At the r2SCAN+rVV10 level, the reaction O-H* + O-SiHMe2* → (O)2SiMe2* + H2 (later ligand exchange; following O-H* + SiH2Me2 → O-SiHMe2* + H2; the grafted Si is bonded to one O of the surface) on amorphous SiO2 surface with an OH density of 4.1 nm⁻² (lateral cell area of 1.45 nm²) (remark: one patch of a glass that a learned potential made) shows a length of the new Si-O bond in the product of 1.68 Å and a length of the new H-O bond in the product of 0.97 Å.